Calculated properties

DFT (PBE) run on Co (cobalt) (Fm-3m) finished: density = 9.012 g/cm³, mean distance to the nearest neighbour = 2.486 Å, lattice constant a = 3.515 Å, mean distance from the Co site to its 12 nearest neighbours = 2.486 Å; vs observed: density = 8.8 g/cm³ (fcc, 298 K), a = 3.544 Å (β, face-centered cubic, powder, 291 K, annealed at 793-823 K and quenched, X-ray diffraction)
DFT (PBE) run on Sn3Sb4 (P6_3/m) finished: density = 4.997 g/cm³, mean distance to the nearest neighbour = 2.913 Å, lattice constant a = 11.81 Å, lattice constant c = 4.639 Å, mean distance from the Sb site to its 3 nearest neighbours = 2.930 Å
DFT (PBEsol) run on HfNb2CN2 (C2/c) finished: density = 10.16 g/cm³, mean distance to the nearest neighbour = 2.181 Å, lattice constant a = 5.410 Å, lattice constant b = 9.534 Å, lattice constant c = 5.418 Å, β of the conventional cell = 109.0 °
DFT (PBE) run on ordered PtCoGe0.5Si1.5 (Pm) finished: density = 9.950 g/cm³, mean distance to the nearest neighbour = 2.319 Å, lattice constant a = 5.344 Å, lattice constant b = 3.434 Å, lattice constant c = 6.046 Å, β of the conventional cell = 90.64 °
DFT (PBE) run on W3TeO12 (Pmmm) finished: density = 6.475 g/cm³, mean distance to the nearest neighbour = 1.907 Å, lattice constant a = 3.824 Å, lattice constant b = 5.407 Å, lattice constant c = 10.80 Å, mean distance from the Te site to its 6 nearest neighbours = 1.919 Å
DFT (PBE) run on MgGePAs (R3m) finished: density = 3.433 g/cm³, mean distance to the nearest neighbour = 2.451 Å, lattice constant a = 4.080 Å, lattice constant c = 20.41 Å, mean distance from the As site to its 4 nearest neighbours = 2.486 Å
rev-vdW-DF2 run on PtCrSe4 (P2/m) finished: density = 7.637 g/cm³, mean distance to the nearest neighbour = 2.506 Å, lattice constant a = 5.270 Å, lattice constant b = 3.694 Å, lattice constant c = 6.287 Å, β of the conventional cell = 90.34 °
DFT (PBEsol) run on Hg3Na (Pm-3m) finished: density = 11.15 g/cm³, mean distance to the nearest neighbour = 3.204 Å, lattice constant a = 4.531 Å, mean distance from the Hg site to its 12 nearest neighbours = 3.204 Å